Simulation summary

InAlAsBi (R3m), (11-20) surface, 6.7 Å film; PBE; computed smallest direct gap 0.418 eV
Hf2Zr3N5(010) slab (Immm), 6.8 Å film; PBEsol; mean nearest-neighbor separation 2.193 angstrom; vertical distance between the film's topmost and bottommost nuclei 4.745 angstrom; shortest interatomic contact 2.121 angstrom
BeZnO2 (P3m1); PBE0; computed width of the largest electronic gap close to E_F 3.429 eV; computed energy separation between the highest filled and lowest empty states 3.429 eV
Mo4ReS10 (Cm), sheet, 1 layer; MACE-MPA-0 (machine-learned potential) (remark: doubtful: it includes the strain energy of another functional's geometry); ΔE_f -0.76 eV atom⁻¹
Cd3ZnSe4 (Pc); Stillinger-Weber (force field); volume per atom 26.4 Å³/atom
CoPtGeSi(100) slab (P21), 9.6 Å film; PBE; vacuum work function 4.63 eV
alpha-cristobalite silicon(IV) oxide (P43212); LAK; computed VBM–CBM gap 5.80 eV; vs measured: SiO2 (phase not stated): band gap 9.0 eV (300 K)
Rb2BiAsO6 (Fm-3m); MACE-MPA-0 (machine-learned potential); polycrystalline shear wave velocity 2.725 km s⁻¹; Θ_D (elastic) 360.7 K
Cs2FeCdC6N6 (Fm-3m), neutral Cs vacancy, 32-atom cell; RPBE; computed width of the largest electronic gap close to E_F 3.773 eV; computed energy separation between the highest filled and lowest empty states 0.000 eV
KSbSe2 (P2/c), (001) surface, 12.5 Å film; PET-OMat-S+D3(BJ) (machine-learned potential); surface energy σ 0.29 J/m2
PdAu(11-20) slab (R-3m), 5.6 Å film; LDA; mean nearest-neighbor separation 2.700 angstrom; vertical distance between the film's topmost and bottommost nuclei 4.079 angstrom; shortest interatomic contact 2.684 angstrom
WPt3(100) slab (I4/mmm), 5.9 Å film; PBE; vacuum work function 5.25 eV